Calculated properties

- Ti substituting for Cu at the (101)[010] symmetric tilt grain boundary in θ-CuAl2, substituting for Cu on the boundary plane, one solute atom per 0.92 nm²: r2SCAN meta-GGA (remark: not checked against measurements; a lower structure of the clean boundary exists) segregation energy from a substitutional site in bulk CuAl2 (negative if bound) -0.26 eV